## P$_{2}$TaTi (P$\bar{3}$m1)
r2SCAN results
permittivity at 633 nm (ε1): 1.6
permittivity at 633 nm (ε2): 20

## Ga$_{2}$Mg$_{2}$Y (I4/mmm)
r2SCAN results
volume: 21.1 Å³/atom

## Ba$_{2}$MoO$_{6}$Y (P2$_{1}$/c)
r2SCAN+U shifted to the HSE06 gap results
refractive index at 589 nm (perpendicular to the ab plane): 1.36
refractive index at 589 nm (along a): 1.86
refractive index at 589 nm (along b): 1.87

## Cu$_{3}$La$_{3}$O$_{20}$Sr$_{6}$Ti$_{3}$ (Cm)
r2SCAN results
mean Bader basin volume (Sr): 16.0 Å³
mean Bader basin volume (La): 18.0 Å³
mean Bader basin volume (Cu): 9.3 Å³
mean Bader basin volume (Ti): 6.6 Å³
mean Bader basin volume (O): 12.9 Å³

## Ba$_{3}$CrNp$_{2}$O$_{9}$ (P$\bar{3}$m1)
HSE06 results
calculated band gap: 2.05 eV

## Ru$_{2}$ScTa$_{2}$ (Cmcm)
r2SCAN results
interband ε2 (0.5 eV): 55
interband ε2 (0.75 eV): 34
interband ε2 (1 eV): 35
interband ε2 (1.25 eV): 31
interband ε2 (1.5 eV): 28
interband ε2 (2 eV): 28

## kyanite-type Al$_{2}$GeO$_{5}$
r2SCAN results
elastic constant (C44): 110 GPa
elastic constant (C55): 154 GPa
elastic constant (C66): 80.4 GPa
elastic constant (C14): 14.9 GPa
elastic constant (C15): -20.7 GPa
elastic constant (C16): -8.5 GPa

## CaCl$_{12}$Mg$_{5}$ (C2/m)
r2SCAN+rVV10 shifted to the HSE06 gap results
refractive index at 589 nm (perpendicular to the ab plane): 1.71
refractive index at 589 nm (along b): 1.74
refractive index at 589 nm (along a): 1.74

## SrAg2TiF8 (P2/m)
r2SCAN shifted to the HSE06 gap results
refractive index at long wavelengths: 1.64
electronic permittivity: 2.68
refractive index at 589 nm: 1.67
birefringence at long wavelengths: 0.063
birefringence at 589 nm: 0.076
Abbe number: 25

## BrHRb2S (P2_1/m)
r2SCAN+rVV10 results
quadrupole coupling size (S): 33.8 MHz
highest NQR line (S): 16.9 MHz
field gradient Vzz (Br): -1.17 ×10²¹ V/m²
field gradient's asymmetry (Br): 0.72
quadrupole coupling size (Br): 8.72 MHz
highest NQR line (Br): 4.73 MHz

## Tl3CeBi3Se8 (R-3m)
r2SCAN+rVV10 results
field gradient Vzz (Tl): -6.36 ×10²¹ V/m²
field gradient's asymmetry (Tl): 0.21
field gradient Vzz (Bi): 5.70 ×10²¹ V/m²
field gradient's asymmetry (Bi): 0.32
quadrupole coupling size (Bi): 58.2 MHz
highest NQR line (Bi): 9.62 MHz

## Cs$_{3}$Dy$_{2}$LaSe$_{6}$ (C2/m)
HSE06 results
remark: 4f levels left out
calculated band gap: 2.69 eV

## Au$_{3}$Sb (Pnma)
r2SCAN results
mean Bader charge (Au): -0.21 e
mean Bader charge (Sb): 0.64 e

## InTe$_{6}$Zr$_{3}$ (P2$_{1}$/m)
r2SCAN+rVV10 results
resistivity times mean free path along worst axis: 398 ×10⁻¹⁶ Ω m²

## CaGe$_{2}$IrZn (I$\bar{4}$m2)
r2SCAN results
wavelength (dip in reflectance): 610 nm
reflectance (dip in reflectance): 37 %

## Cs$_{5}$H$_{6}$K (C2/m)
HSE06 results
calculated band gap: 3.28 eV